DFT results

At the r²SCAN level, Li2Ga (Cmcm) (+1.5% biaxial strain in the (010) plane) shows a density of states within about 0.2 eV of the Fermi energy of 0.215 states/eV per atom, a strain energy Es of 1.172 meV per atom and an average in-plane normal stress (+ tensile, − compressive) of 1.191 GPa. According to HSE06, an atomically thin sheet of W2Se3Te has a calculated smallest valence-to-conduction band gap at the same k-point of 1.925 eV. According to PBEsol, Hg5S4Se (R3m) (at 6 GPa) has a volume of 24 Å3/atom. According to PBE, HfN (Fm-3m) (at 9 GPa) has a DOS at the Fermi level of 0.296 states/eV per atom and a mean Fermi velocity ⟨vF⟩ of 11.13 10⁵ m/s. According to PBEsol, cubic perovskite barium titanium oxide (at 3 GPa) has an effective mass of electrons of 0.55 m0. In experiments on BaTiO3 (phase not stated) at ambient pressure, the electron mass is 10 m_e (smallest effective mass, slightly oxygen-deficient). At the PBE level, Mg3ZnO4 (No. 11) shows a volume of 10 Å3/atom. According to revTPSS, VSnO4 (No. 65) (+3.6% shear strain between [100] and [001]) has a maximum local spin moment of 0.988 μ_B. At the PBE level, MgLi2 (No. 227) (+2% biaxial strain in the (001) plane) shows a density of states within about 0.2 eV of the Fermi energy of 0.531 states/eV per atom, a strain energy Es of 1.945 meV per atom and an average in-plane normal stress (+ tensile, − compressive) of 0.735 GPa.